Computed values

| Compound | Symmetry | experiment | Method | Rigidity modulus [GPa] | Young's modulus of elasticity [GPa] |
|---|---|---|---|---|---|
| La3Al2Ge2 | No. 71 | - | r2SCAN | 46 | 112 |
| K2BaTa2O7 | No. 139 | - | r2SCAN | 60 | 152 |
| tetragonal Nb5Ge3 | - | - | r2SCAN | 102 | 260 |
| YCo2Zn10 | Fmmm | - | r2SCAN | 53 | 136 |
| baryte (BaSO4) | - | shear modulus 22.3 GPa (barite, isotropic polycrystalline average), Young's modulus 57.8 GPa (barite, polycrystal, natural massive barite) | r2SCAN | 20 | 54 |
| TiTaSi | Fddd | - | r2SCAN | 127 | 311 |
| MnAl3 | No. 139 | - | r2SCAN | 72 | 166 |
| Co3Al2Si | No. 123 | - | PBEsol | 105 | 270 |
| NaMnO4 | P21/c | - | r2SCAN+rVV10 | 14 | 37 |
| Ti3WC4 | No. 166 | - | r2SCAN | 216 | 521 |
| Ag2HgSiSeS3 | No. 8 | - | r2SCAN | 16 | 42.9 |
| Sr6Sn2NF | No. 225 | - | r2SCAN+rVV10 | 35.2 | 83 |
| ThCu2Sn | No. 194 | - | r2SCAN | 52 | 134 |
| InGaAsP | No. 160 | - | r2SCAN+rVV10 | 38 | 98 |
| TiNb5C6 | No. 12 | - | r2SCAN | 214 | 519 |
| Ag2CdGeTe2Se2 | No. 5 | - | r2SCAN+rVV10 | 13 | 36 |
| BiGeTe3 | No. 148 | - | r2SCAN+D4 | 13 | 32 |
| C6H2N2TeBr2 | P21/c | - | r2SCAN | 4 | 11 |
| In3CrF6 | No. 148 | - | r2SCAN+U | 9 | 24 |
| La5Sb4S | No. 87 | - | r2SCAN | 34 | 86 |
| SrLu2O4 | No. 62 | - | r2SCAN | 78 | 195.7 |
| α-PbO2-type MgF2 | - | MgF2 (P42/mnm): shear modulus 53.9 GPa, Young's modulus 114.37 GPa (polycrystal, hot-pressed) | r2SCAN | 53 | 136 |
| Th2C2Se | No. 15 | - | r2SCAN | 55 | 141 |
| BaBe3O4 | No. 190 | - | r2SCAN | 82 | 207 |